A neutral tin-on-magnesium antisite (SnMg) (site 1 of 2) in orthorhombic SnPbMg2Se4 (Pmm2, No. 25) (32-atom cell, from the pure elements) was studied in hybrid DFT (HSE06), where its formation energy equals 2.00 eV.
A neutral vacant arsenic site (VAs) (site 2 of 2) in tetragonal Sc8GeAs5 (I-4, No. 82) (28-atom cell, from the pure elements) was studied in optB88-vdW (remark: doubtful: it includes the strain energy of another functional's geometry), where its formation energy equals 3.89 eV.
Within DFT (PBEsol), a neutral vacant nitrogen site (VN) (next to 1 Ga, 4 Sc and 1 Y) in orthorhombic GaSc5Y2N8 (C222, No. 21) (32-atom cell, from the pure elements) is found to have a formation energy of 2.56 eV.
Within DFT (PBEsol), a neutral vacant ruthenium site (VRu) (next to 3 Mo, 5 Ru and 4 W) in rhombohedral Ru7Mo3W3 (R3m, No. 160) (52-atom cell, from the pure elements) is found to have a formation energy of 1.09 eV.
Neutral hydrogen at an interstitial site (H(i)) in cubic FeCaSrBaO6 (F-43m, No. 216) (30-atom cell, from the pure elements) was studied in BEEF-vdW (remark: doubtful: it includes the strain energy of another functional's geometry), where its formation energy equals -1.46 eV.
Within DFT (r2SCAN), a neutral vacant scandium site (VSc) in tetragonal Ir3RuSc4 (I4/mmm, No. 139) (32-atom cell, from the pure elements) (remark: doubtful) is found to have a formation energy of 5.28 eV.
Within DFT (PBEsol), a neutral vacant titanium site (VTi) (site 1 of 3) in monoclinic ordered Zr0.625Ti0.375N (P2/m, No. 10) (32-atom cell, from the pure elements) is found to have a formation energy of 3.44 eV.
Within r2SCAN+D4, a neutral vacant selenium site (VSe) (site 3 of 3) in rhombohedral ordered ZnS0.625Se0.375 (R3m, No. 160) (48-atom cell, from the pure elements) (remark: doubtful: it includes the strain energy of another functional's geometry) is found to have a formation energy of 3.83 eV.
Within WC, a neutral vacant palladium site (VPd) (8-fold site) in tetragonal Al4Pd2LaSi (P4/nmm, No. 129) (32-atom cell, from the pure elements) (remark: doubtful: it includes the strain energy of another functional's geometry) is found to have a formation energy of 3.10 eV.
Within BEEF-vdW, a neutral platinum interstitial (Pt(i)) in triclinic Pt2Ta2HfS10 (P-1, No. 2) (30-atom cell, from the pure elements) (remark: doubtful: it includes the strain energy of another functional's geometry) is found to have a formation energy of 1.18 eV.
Neutral hydrogen at an interstitial site (H(i)) in hexagonal Sn3Y10As3 (P-62m, No. 189) (32-atom cell, from the pure elements) was studied in DFT (LDA) (remark: doubtful: it includes the strain energy of another functional's geometry), where its formation energy equals -1.05 eV.
A neutral zirconium-on-hafnium antisite (ZrHf) (site 3 of 3) in monoclinic ZrHf6N7 (C2/m, No. 12) (42-atom cell, from the pure elements) was studied in hybrid DFT (HSE06) (remark: doubtful: it includes the strain energy of another functional's geometry), where its formation energy equals -0.25 eV.
Within PET-OMat-S (machine-learned potential), a neutral vacant rubidium site (VRb) in rhombohedral Ag3K2RbSb2 (R-3m, No. 166) (32-atom cell, from the pure elements) is found to have a formation energy of 1.24 eV.
A neutral Ni vacancy (site 2 of 4) in La2Ni9Si (Cmmm) (36-atom cell, from the pure elements) was studied in DFT (r2SCAN), where its formation energy equals 1.63 eV.
Within DFT (PBEsol), a neutral vacant aluminum site (Va(Al)) (14-fold site) in monoclinic Al3V2 (C2/m, No. 12) (30-atom cell, V-rich) is found to have a formation energy of 2.33 eV.
A neutral vacant indium site (VIn) in cubic InIr2Mg (Fm-3m, No. 225) (32-atom cell, from the pure elements) was studied in BEEF-vdW (remark: doubtful), where its formation energy equals 3.78 eV.
Within MACE-MPA-0 (machine-learned potential), a neutral selenium interstitial (Se(i)) in tetragonal WMnCu6Se8 (P-4m2, No. 115) (32-atom cell, from the pure elements) is found to have a formation energy of 1.35 eV.
A neutral nickel-on-zinc antisite (NiZn) (14-fold site) in tetragonal Zn5NiPd (P4/mmm, No. 123) (28-atom cell, from the pure elements) was studied in r2SCAN+rVV10, where its formation energy equals -0.27 eV.
Within hybrid DFT (HSE06), a neutral Ga vacancy (site 1 of 2) in In3GaP4 (R3m) (48-atom cell, from the pure elements) (remark: doubtful: it includes the strain energy of another functional's geometry) is found to have a formation energy of 5.31 eV.
A neutral aluminum-on-strontium antisite (AlSr) in monoclinic AlSrSiN3 (P2_1, No. 4) (48-atom cell, from the pure elements) was studied in hybrid DFT (HSE06) (remark: doubtful: it includes the strain energy of another functional's geometry), where its formation energy equals 2.30 eV.
A neutral vacant molybdenum site (VMo) (next to 4 Al, 2 Cu and 8 Mo) in tetragonal Al2CuMo5 (P-4m2, No. 115) (32-atom cell, from the pure elements) was studied in PET-OMat-S (machine-learned potential), where its formation energy equals 2.36 eV.
Within DFT (LDA), a neutral Cd-on-Ge antisite in Ag2CdGeTe4 (I-4) (32-atom cell, from the pure elements) (remark: doubtful: it includes the strain energy of another functional's geometry) is found to have a formation energy of -0.03 eV.
A neutral iridium-on-scandium antisite (IrSc) in orthorhombic InIrSc2O8 (Cmmm, No. 65) (24-atom cell, from the pure elements) was studied in DFT (r2SCAN), where its formation energy equals 6.30 eV.
A neutral bismuth interstitial (Bi(i)) in rhombohedral BiTlLiCs (R3m, No. 160) (32-atom cell, from the pure elements) was studied in DFT (PBEsol), where its formation energy equals 0.85 eV.